First-principles data

Compound, Space group, System, Functional, "Distance from the Pd atom to its nearest neighbour, Sb (charge 0) [Å]", Displacement of the Pd atom from the lattice site (charge 0) [Å]
zinc-blende InSb, F-43m, Pd on In's site, HSE06 hybrid DFT, 2.60, 0.03